Calculations on an extra Al atom in amorphous ZnSnO3 (charge +3, mean over cells) with PBEsol on r2SCAN geometries (remark: not checked against measurements; a learned potential made the glass) yield an activation barrier for moving 10 Å from the ground-state site of 2.43 eV.

With r2SCAN+rVV10 on r2SCAN geometries, we obtain for Ru interstitial in a-La2Si2O7 (charge q = 0, average of all cells) (remark: not checked against measurements; a learned potential made the glass) an activation barrier for moving 10 Å from the ground-state site of 2.16 eV.

Calculations on an interstitial magnesium impurity in amorphous hydrogenated silicon-rich nitride (SiN:H, 13% H) (charge q = 0, average of all cells) with r2SCAN (remark: not checked against measurements; the glass is a bond-switching model; a lower path may be missing) yield an activation barrier for moving 10 Å from the ground-state site of 2.93 eV.

Calculations on an extra Li atom in amorphous Si4O5N2 (charge +1, mean over cells) with DD-PBE0 on r2SCAN geometries (remark: not checked against measurements; a learned potential made the glass) yield an activation barrier for moving 10 Å from the ground-state site of 0.67 eV.

Calculations on Li interstitial in a-ZrSiO4 (charge q = +1, average of all cells) with r2SCAN+rVV10 on r2SCAN geometries (remark: not checked against measurements; a learned potential made the glass) yield an activation barrier for moving 10 Å from the ground-state site of 1.05 eV.

With PBEsol on r2SCAN geometries, we obtain for an interstitial Ba solute atom in hydrogen-containing amorphous silicon nitride (SiN:H, 20% H) (charge q = 0, average of all cells) (remark: not checked against measurements; the glass is a bond-switching model; a lower path may be missing; may be too low, as a lower state was found) an activation barrier for moving 10 Å from the ground-state site of 3.74 eV.

Calculations on an extra Ba atom in fluorosilicate glass (SiOF) with 7% F (charge +2, mean over cells) with HSE06 on r2SCAN geometries (remark: not checked against measurements; the glass is a bond-switching model) yield an activation barrier for moving 10 Å from the ground-state site of 1.29 eV.

Calculations on Mg interstitial in a-LaAlO3 (charge q = +2, average of all cells) with r2SCAN+rVV10 on r2SCAN geometries (remark: not checked against measurements; a learned potential made the glass; a lower path may be missing) yield an activation barrier for moving 10 Å from the ground-state site of 2.86 eV.

Calculations on amorphous BN (sp²-bonded) containing one interstitial Al atom (charge q = +1, average of all cells) with r2SCAN+rVV10 on r2SCAN geometries (remark: not checked against measurements; the glass is a bond-switching model; an electronic state is unsure; may be too low, as a lower state was found; a lower path may be missing) yield an activation barrier for moving 10 Å from the ground-state site of 5.05 eV.

With r2SCAN, we obtain for Ru interstitial in a-Hf2Si2O5N2 (charge q = 0, average of all cells) (remark: not checked against measurements; a learned potential made the glass) an activation barrier for moving 10 Å from the ground-state site of 2.67 eV.

Calculations on an extra La atom in hydrogenated amorphous silicon carbide (SiC:H) with 42% H (charge +1, mean over cells) with HSE06 on r2SCAN geometries (remark: not checked against measurements; the glass is a bond-switching model; a lower path may be missing) yield an activation barrier for moving 10 Å from the ground-state site of 2.89 eV.

With DD-PBE0 on r2SCAN geometries, we obtain for Sb interstitial in a-SiO2 (charge q = 0, average of all cells) (remark: not checked against measurements; a learned potential made the glass) an activation barrier for moving 10 Å from the ground-state site of 1.73 eV.

Calculations on Rh interstitial in a-HfO2 (charge q = +1, average of all cells) with HSE06 on r2SCAN geometries (remark: not checked against measurements; a learned potential made the glass; an electronic state is unsure; a lower path may be missing) yield an activation barrier for moving 10 Å from the ground-state site of 3.33 eV.

With DD-PBE0 on r2SCAN geometries, we obtain for an extra Cu atom in amorphous Sc2O3 (charge +1, mean over cells) (remark: not checked against measurements; a learned potential made the glass) an activation barrier for moving 10 Å from the ground-state site of 1.49 eV.

With r2SCAN, we obtain for an extra Ru atom in amorphous Zn2SiO4 (charge +2, mean over cells) (remark: not checked against measurements; a learned potential made the glass; a lower path may be missing) an activation barrier for moving 10 Å from the ground-state site of 3.18 eV.

With r2SCAN, we obtain for an extra Cu atom in amorphous Si4O5N2 (charge +1, mean over cells) (remark: not checked against measurements; a learned potential made the glass) an activation barrier for moving 10 Å from the ground-state site of 1.82 eV.

With DD-PBE0 on r2SCAN geometries, we obtain for Co interstitial in a-Si2N2O (charge q = +1, average of all cells) (remark: not checked against measurements; a learned potential made the glass; the guest binds to a flaw of the glass in some cells) an activation barrier for moving 10 Å from the ground-state site of 1.59 eV.

Calculations on Li interstitial in a-SrTiO3 (charge q = +1, average of all cells) with HSE06 on r2SCAN geometries (remark: not checked against measurements; a learned potential made the glass) yield an activation barrier for moving 10 Å from the ground-state site of 1.43 eV.

With PBEsol on r2SCAN geometries, we obtain for normal-density amorphous SiO2 prepared by bond switching with a single Na interstitial (charge q = +1, average of all cells) (remark: not checked against measurements; the glass is a bond-switching model) an activation barrier for moving 10 Å from the ground-state site of 0.41 eV.

Calculations on an interstitial Mg atom in densified a-SiO2 (charge q = +2, average of all cells) with r2SCAN (remark: not checked against measurements; the glass is a bond-switching model) yield an activation barrier for moving 10 Å from the ground-state site of 1.28 eV.

Calculations on Sc interstitial in a-InGaZnO4 (charge q = +3, average of all cells) with r2SCAN+rVV10 on r2SCAN geometries (remark: not checked against measurements; a learned potential made the glass; a lower path may be missing) yield an activation barrier for moving 10 Å from the ground-state site of 3.09 eV.

Calculations on an extra Zn atom in silicon-rich hydrogenated amorphous silicon nitride (SiN:H) with 13% H (charge 0, mean over cells) with DD-PBE0 on r2SCAN geometries (remark: not checked against measurements; the glass is a bond-switching model) yield an activation barrier for moving 10 Å from the ground-state site of 2.28 eV.

Calculations on an added Ca atom in a-SiBCN (8% H) (charge q = 0, average of all cells) with HSE06 on r2SCAN geometries (remark: not checked against measurements; the glass is a bond-switching model; the guest binds to a flaw of the glass in some cells; a lower path may be missing) yield an activation barrier for moving 10 Å from the ground-state site of 2.64 eV.

With HSE06 on r2SCAN geometries, we obtain for Al interstitial in a-MgSiO3 (charge q = +3, average of all cells) (remark: not checked against measurements; a learned potential made the glass; a lower path may be missing) an activation barrier for moving 10 Å from the ground-state site of 4.09 eV.

Calculations on Al interstitial in a-Al3O3N (charge q = +1, average of all cells) with PBEsol on r2SCAN geometries (remark: not checked against measurements; a learned potential made the glass; charge or spin leaves the guest in some cells; a lower path may be missing) yield an activation barrier for moving 10 Å from the ground-state site of 2.89 eV.

Calculations on an additional Ru atom in porous low-k organosilicate (SiCOH) containing two CH3 groups for every three Si (charge q = 0, average of all cells) with HSE06 on r2SCAN geometries (remark: not checked against measurements; the glass is a bond-switching model; charge or spin leaves the guest in some cells; an electronic state is unsure; a lower path may be missing; a saddle is unconfirmed) yield an activation barrier for moving 10 Å from the ground-state site of 3.86 eV.

With PBEsol on r2SCAN geometries, we obtain for an additional Ba atom in organosilicate glass (SiCOH) with a 25% fraction of CH2 bridging groups (charge q = +2, average of all cells) (remark: not checked against measurements; the glass is a bond-switching model) an activation barrier for moving 10 Å from the ground-state site of 1.54 eV.

With HSE06 on r2SCAN geometries, we obtain for Mo interstitial in a-Si2N2O (charge q = +1, average of all cells) (remark: not checked against measurements; a learned potential made the glass; the guest binds to a flaw of the glass in some cells; an electronic state is unsure) an activation barrier for moving 10 Å from the ground-state site of 3.20 eV.

Calculations on an extra Ca atom in hydrogenated amorphous silicon carbonitride (SiCN:H) with 39% H (charge 0, mean over cells) with r2SCAN (remark: not checked against measurements; the glass is a bond-switching model; a lower path may be missing) yield an activation barrier for moving 10 Å from the ground-state site of 2.58 eV.

With DD-PBE0 on r2SCAN geometries, we obtain for an interstitial Na solute atom in hydrogen-containing amorphous silicon nitride (SiN:H, 20% H) (charge q = +1, average of all cells) (remark: not checked against measurements; the glass is a bond-switching model; the guest binds to a flaw of the glass in some cells) an activation barrier for moving 10 Å from the ground-state site of 1.26 eV.

With HSE06 on r2SCAN geometries, we obtain for Mg interstitial in a-Si2N2O (charge q = 0, average of all cells) (remark: not checked against measurements; a learned potential made the glass; a lower path may be missing; the guest binds to a flaw of the glass in some cells) an activation barrier for moving 10 Å from the ground-state site of 3.24 eV.

With r2SCAN+rVV10 on r2SCAN geometries, we obtain for Li interstitial in a-MgSiO3 (charge q = +1, average of all cells) (remark: not checked against measurements; a learned potential made the glass) an activation barrier for moving 10 Å from the ground-state site of 1.49 eV.